3C-silicon carbide, point defect Ru(C), charge state q = 0
functional: HSE06 (partly with r²SCAN force constants) + T-matrix and Boltzmann transport
remark: the same calculation in r2SCAN missed its lab check; may not be converged in the phonon mesh; from a small supercell, whose images affect the defect strongly
threshold defect concentration (10% decrease in lattice thermal conductivity κ_lat, 300 K): 3.4e+18 per cm³
threshold defect concentration (50% decrease in lattice thermal conductivity κ_lat, 300 K): 5.1e+19 per cm³